Simulation summary

cubic indium phosphide (F-43m), phosphorus-site silicon, charge 0, spin 1/2, about Cs symmetry, nucleus: In with 3 P at 2.55 to 2.59 Å and 1 Si at 2.56 Å, 2.56 Å from the atom with the most spin, mean of 2 alike / PBEsol on HSE06 geometries (remark: sensitive to the k-mesh; the isotropic part lacks core polarization) / isotropic ¹¹⁵In hyperfine coupling a: -18.7 MHz / axial ¹¹⁵In hyperfine coupling b (A∥ = a + 2b): 6.04 MHz
cubic indium oxide, indium-site beryllium, charge +1, spin 1, on the In site with 6 O at a mean 2.19 Å, about C1 symmetry, nucleus: In with 6 O at 2.11 to 2.20 Å, 2.17 Å from the atom with the most spin / HSE06 (remark: a lower, rearranged state exists; the isotropic part lacks core polarization) / isotropic ¹¹⁵In hyperfine coupling a: -60.0 MHz / axial ¹¹⁵In hyperfine coupling b (A∥ = a + 2b): -1.78 MHz